First-principles data

| Formula | Case | Method | Remark | Result |
|---|---|---|---|---|
| amorphous SiCN:H dielectric whose H atomic fraction is 39% (represented by Si36N22C28H54) | one N2 molecule, static geometry at the minimum-energy site of one simulation cell, centre 2.2 Å from the closest atom of the guest-free glass, closest contact N···H = 2.47 Å | r2SCAN+rVV10 | the glass is a bond-switching model | guest harm. vib. freq. (highest, glass fixed) 2490 cm⁻¹; 2nd highest guest harmonic frequency in the frozen-host approximation 170 cm⁻¹; 3rd highest harmonic frequency of the guest (host atoms fixed) 130 cm⁻¹; 4th highest harmonic normal-mode frequency of the gas species with the glass network fixed 100 cm⁻¹; 5th highest harmonic normal-mode frequency of the gas species with the glass network fixed 80 cm⁻¹; 6th highest harmonic normal-mode frequency of the gas species with the glass network fixed 70 cm⁻¹ |
| a Si dangling bond (backed by two Si and one O) near the interface of HfO2/SiO2 on Si(001) | 0.5 Å into the Si from interface 4, the lower (001) face of Si against SiO2, total charge +1, reaction: Si-H → bare Si + H in a nearby bond | HSE | one path at one site in one model; this method missed its lab check | energy of the transition state relative to the neutral passivated site alone and a hole at the valence edge of Si 2.53 eV; energy of the final state relative to the neutral passivated site alone and a hole at the valence edge of Si 1.63 eV |
| bare ruthenium(0001) | reaction RuCp2 → C10H9Ru* + H* (by C-H scission; RuCp2 = bis(cyclopentadienyl)ruthenium) at a full inhibitor layer of butanethiol (bound by BuSH → C4H9S* + ½ H2; 5.7 per nm²), less one molecule per cell,, A = 1.57 nm² per cell | optB88-vdW//r2SCAN+rVV10 | not checked against measurements; an unconfirmed saddle | ΔE‡ relative to the separated reactants 0.72 eV; activation barrier relative to the adsorbed state 1.40 eV; ΔE_TS = E_TS(with inhibitor) − E_TS(without inhibitor), best site on each surface 2.28 eV |
| elementary step Al(CH3)3* → Al(CH3)2* + CH3* over the Al termination of θ-CuAl2(001) in the presence of 4.1 preadsorbed CH3 species per nm² | in-plane cell area 1.46 nm² | r2SCAN+rVV10//rev-vdW-DF2 | the same calculation in rev-vdW-DF2 missed its lab check on clean surfaces' barriers; the surface itself rearranges; the saddle has no imaginary mode on a rigid slab | barrier height from the adsorbed reactant to the transition state 0.09 eV |
| H3O⁺-assisted cleavage of the Si–Ge bond by HF in water for the Si(GeH3)(OH)2-GeH3 cluster model of SiGe | with 3 extra water molecules treated explicitly, 1 mol L⁻¹ preassembled etchant, via an associative pathway | LC-ωPBE-D3(BJ)/SMD//B3LYP-D4 | this method missed its lab check; the change with temperature is unreliable; ωB97M-V's barriers for Ge and SiGe are far above those from measured etch rates | common logarithm of the transition-state theory (TST) rate per bond per second with 1 molar pre-associated etchant at 80 °C -3.1 |
| D022 TaGa3 | at the r2SCAN equilibrium geometry | r2SCAN + Boltzmann transport with a constant mean free path | this method missed its lab check; the mean Hall coefficient's sign depends on the scattering that is assumed; the bands' parts of the mean Hall coefficient nearly cancel, so unequal scattering could change even its sign | low-field Hall coefficient R_0 for H ∥ a at T = 295 K -15.8 ×10⁻¹⁰ m³/C; low-field ordinary R_H (295 K, H ∥ c) 16.2 ×10⁻¹⁰ m³/C; low-field ordinary Hall constant at 295 K, averaged over field directions (positive if hole-like) -5.16 ×10⁻¹⁰ m³/C |
| gas-phase reaction Ti(NiPr2)(OMe)3 → TiH(OMe)3 + iPrN=CMe2 | - | ωB97M(2)//PBE0-D3(BJ) | not checked against measurements | ΔH_rxn at 298 K 166.0 kJ/mol |
| gaseous CF3CH=CF2 | name: 1,1,3,3,3-pentafluoropropene | PBE0-D3(BJ)//ωB97X-D3(BJ) | - | IP_vert 11.05 eV; adiabatic IP 10.50 eV |